| Crystal | Method | Remark | Result |
|---|---|---|---|
| R-3m RbTmS2(0001) on Pm-3m KMgF3(100) | r²SCAN+rVV10 with HSE06 band edges | 4f levels left out | valence band offset of RbTmS<sub>2</sub> with respect to KMgF<sub>3</sub> 7.49 eV; conduction band offset of RbTmS<sub>2</sub> with respect to KMgF<sub>3</sub> 0.879 eV |
| tetragonal BiOCl(001) on top of hexagonal MoSe<sub>2</sub>(0001) | r²SCAN+rVV10 | - | work of separation 0.267 J m⁻²; shortest interfacial contact distance 3.51 angstrom; interface dipole Δ -0.0393 eV |